[LDA] Sc2Ni3Si (P6_3/mmc): D(E) averaged from about 0.4 eV below to about 0.4 eV above EF = 0.632 states/eV per atom
[r2SCAN+rVV10] SrCu (P6_3/mmc), substitutional Pt on the Cu site (site 2 of 2), site fraction 1/16: D(E) averaged from about 0.4 eV below to about 0.4 eV above EF = 0.546 states/eV per atom
[r²SCAN] MgCdSSe (P4/mmm), Ga substituting for Mg, 1 in 8: D(E) averaged from about 0.4 eV below to about 0.4 eV above EF = 0.093 states/eV per atom
[r2SCAN+rVV10] Ti3InS6 (P-3m1), neutral S vacancy defect (site 2 of 3), periodic cell with 30 atoms: D(E) averaged from about 0.4 eV below to about 0.4 eV above EF = 0.530 states/eV per atom
[PBEsol] TiCoGe (P31m), substitutional Pd on the Ge site (next to 3 Co and 6 Ti), site fraction 1/9 (remark: doubtful: it relaxed to a cell whose proportions differ from the given one's by over 8%): D(E) averaged from about 0.4 eV below to about 0.4 eV above EF = 0.834 states/eV per atom, cell spin magnetic moment = 0.000 μ_B, largest on-site spin moment = 0.000 μ_B
[BEEF-vdW] Ti5Si4 (P41212), Zr substituting for Ti (14-fold site), 1 in 20: D(E) averaged from about 0.4 eV below to about 0.4 eV above EF = 0.648 states/eV per atom
[r²SCAN] La8Ge5Sb (I-4), neutral Sb-on-Ge antisite (site 2 of 2), periodic cell with 28 atoms: D(E) averaged from about 0.4 eV below to about 0.4 eV above EF = 0.649 states/eV per atom
[HSE03] BaAlGe (P63/mmc), neutral Ba interstitial, 48-atom cell: D(E) averaged from about 0.4 eV below to about 0.4 eV above EF = 0.370 states/eV per atom